Computed values

## gas-phase ZrCl4···In(CH3)3 adduct formed prior to ligand exchange to Zr(CH3)Cl3 and In(CH3)2Cl, singlet
ωB97M-V//ωB97X-D3(BJ) results
remark: not checked against measurements
relative enthalpy at 298 K (vs. separated reactants): -33.4 kJ mol⁻¹

## reactant complex of the gas-phase protolysis TaH2Cp2I + HI → TaHCp2I2 + H2, singlet
ωB97M-V//ωB97X-D3(BJ) results
remark: not checked against measurements
relative enthalpy at 298 K (vs. separated reactants): -26.6 kJ mol⁻¹

## reactant complex of the gas-phase ligand exchange Cu(iPr-amd) + SiCl4 → CuCl + SiCl3N(C(CH3)(NCH(CH3)2))(CH(CH3)2), singlet; iPr-amd: N,N'-diisopropylacetamidinate
r2SCAN-D4//ωB97X-D3(BJ) results
remark: not checked against measurements
relative enthalpy at 298 K (vs. separated reactants): -76.2 kJ mol⁻¹

## gas-phase MoO2I2···Al(C2H5)3 adduct formed prior to ligand exchange to MoO2(C2H5)I and Al(C2H5)2I, singlet
PBE0-D3(BJ)//ωB97X-D3(BJ) results
remark: not checked against measurements
relative enthalpy at 298 K (vs. separated reactants): -61.2 kJ mol⁻¹

## gas-phase SiHI2CH3···Al(CH3)3 adduct formed prior to ligand exchange to SiI2(CH3)2 and AlH(CH3)2, singlet
ωB97M-V//ωB97X-D3(BJ) results
remark: not checked against measurements
relative enthalpy at 298 K (vs. separated reactants): -27.6 kJ mol⁻¹

## gas-phase WH3Cl2···BH3 adduct formed prior to ligand exchange to WH4Cl and BH2Cl, doublet
r2SCAN-D4//ωB97X-D3(BJ) results
remark: not checked against measurements; a structure keeps a stray imaginary mode; strong spin-orbit coupling is left out
relative enthalpy at 298 K (vs. separated reactants): -161.9 kJ mol⁻¹

## reactant adduct of the vapor-phase abstraction step PtCl2(CO)2 + GeH3 → PtCl(CO)2 + GeH3Cl, doublet
r2SCAN-D4//ωB97X-D3(BJ) results
remark: not checked against measurements; strong spin-orbit coupling is left out
relative enthalpy at 298 K (vs. separated reactants): -34.0 kJ mol⁻¹

## post-reaction complex of the gas-phase protolysis Hf(N(CH3)2)4 + H2O2 → Hf(N(CH3)2)3(OOH) + HN(CH3)2, singlet
r2SCAN-D4//ωB97X-D3(BJ) results
remark: not checked against measurements
relative enthalpy at 298 K (vs. separated reactants): -156.1 kJ mol⁻¹

## an intermediate of the gas-phase ligand exchange WBr5 + AlCl3 → WBr4Cl + AlBrCl2, doublet, with both the old and the new bonds
ωB97M-V//ωB97X-D3(BJ) results
remark: not checked against measurements; strong spin-orbit coupling is left out
relative enthalpy at 298 K (vs. separated reactants): -100.7 kJ mol⁻¹

## pre-reaction complex of the gas-phase insertion RhH(CO)4 + GeH2 → Rh(GeH3)(CO)4, singlet
PBE0-D3(BJ)//ωB97X-D3(BJ) results
remark: not checked against measurements
relative enthalpy at 298 K (vs. separated reactants): -64.7 kJ mol⁻¹

## product complex of the gas-phase silylation Pt(acac)2 + SiH2Cl2 → Pt(SiHCl2)(acac) + Hacac, singlet; Hacac: acetylacetone (enol), acac: acetylacetonate
PBE0-D3(BJ)//ωB97X-D3(BJ) results
remark: not checked against measurements
relative enthalpy at 298 K (vs. separated reactants): -58.1 kJ mol⁻¹

## product complex of the gas-phase reaction MoH2Cp2 + Si(NH2)4 → MoH2(NH2)Cp + Si(NH2)3(cyclo[CHCHCHCHCH]), singlet; second reactant: a molecular model of an amino group; surface modeled: silicon nitride
r2SCAN-D4//ωB97X-D3(BJ) results
remark: not checked against measurements
relative enthalpy at 298 K (vs. separated reactants): 165.0 kJ mol⁻¹